Compound & Symmetry & Theory & B$_{0}$ [GPa] \\
\hline
Cd3ZnS3Se & R3m & DFT (PBEsol) & 62 \\
Li$_{2}$Zn$_{4}$PtNi & R-3m, No. 166 & PET-OMat-S (machine-learned potential) & 95 \\